Calculated properties

We ran DFT-PBE on Al1 Fe1 Zr1 (No. 38) and found that its largest local spin magnetic moment μ$_{spin}$ is 1.830 μ_B.

When Cu2 H1 I1 O1 (No. 62) is calculated with DFT-PBEsol (remark: doubtful), the hole effective mass (harmonic mean over directions) is 1.100 m₀.

We ran PET-MAD-S 1.6 (machine-learned potential) on C1 Ge5 Sn4 (No. 160) and found that its lowest q = 0 optical phonon frequency ν$_{opt}$ (minus sign if imaginary) is 29.11 cm⁻¹.

We ran PBE+D3(BJ) on Mg1 O6 Zn5 (No. 156) and found that its V/N is 12.2 Å³ per atom.

When Be1 Zn2 (No. 38) is calculated with MACE-MPA-0 (machine-learned potential) (remark: without LO-TO splitting), the highest-frequency Γ mode without LO–TO splitting is 369 cm⁻¹.

When CuHgSBr (Pmma) (+3% biaxial strain in the (100) plane) is calculated with PBE+D3(BJ), the calculated lowest direct bandgap is 0.576 eV.

When Mo1 Se1 Te1 (No. 164) is calculated with LDA (VWN), the calculated lowest direct bandgap is 1.225 eV.

When As1 F1 Hg2 (No. 187) ((0001)-plane biaxial strain: +1.5%) is calculated with PET-OMat-S (machine-learned potential), the V/N is 25.3 Å³ per atom.